crystal & case & method & remark & molecular adsorption energy (negative if bound) [eV] \\
\hline
a-Si3N4 with 4.3 NH2/nm² and 4.3 NH/nm² & butyl(dimethylamino)dimethylsilane adsorbed, 2.33 nm² periodic slab model & r²SCAN+rVV10 & not checked against measurements; one patch of a glass that a learned potential made; the slab has a lower form & -0.87 \\
methylated amorphous SiO2 (a model of SiOCH), with 2.8 Si-CH3 and 1.4 OH per nm² & 1,2,4-triazole adsorbed, 1.45 nm² cell & optB88-vdW//r²SCAN+rVV10 & not checked against measurements; one patch of a glass that a learned potential made; the slab may have a lower form & -1.11 \\
amorphous HfO2 with 6.7 OH per nm², carrying the product of Ru(dmbd)(CO)3 → Ru(dmbd)(CO)2* + CO & H2 adsorbed, 1.19 nm² cell & ωB97M-V//r²SCAN+rVV10 & not checked against measurements; one patch of a glass that a learned potential made; the precursor's own reaction is doubtful & -0.09 \\
clean Cu(111) & bis(dimethylamino)dimethylsilane adsorbed, 0.88 nm² periodic slab model & optB88-vdW//r²SCAN+rVV10 & not checked against measurements & -0.94 \\
clean Mo(110) & bis(ethylcyclopentadienyl)ruthenium adsorbed on a full inhibitor layer of butylphosphonic acid (bound by BuPO3H2 → PC4H10O3* + ½ H2; 5.9 per nm²), less one molecule per cell,, 1.54 nm² periodic slab model & r²SCAN+rVV10 & not checked against measurements; the reference layer relaxed to a lower form & -0.66 \\
bare Ru(0001) & tricarbonyl(trimethylenemethane)ruthenium adsorbed on a full inhibitor layer of pivalic acid (bound by tBuCOOH → C5H9O2* + ½ H2; 3.8 per nm²), 1.57 nm² cell & optB88-vdW//r²SCAN+rVV10 & not checked against measurements & -0.77 \\
bare TiN(100) & MoF6 adsorbed on a full inhibitor layer of aniline (bound by aniline → C6H6N* + ½ H2; 4.5 per nm²), less one molecule per cell,, 1.78 nm² cell & optB88-vdW//r²SCAN+rVV10 & not checked against measurements; it binds more strongly between the inhibitors; the adsorbed precursor is ionized, so this holds only at about one per cell & -1.36 \\
amorphous Al2O3 with 7.2 OH per nm² & dichlorodimethylsilane adsorbed, 1.11 nm² cell & rev-vdW-DF2//r²SCAN+rVV10 & not checked against measurements; one patch of a glass that a learned potential made; the slab has a lower form & -0.80 \\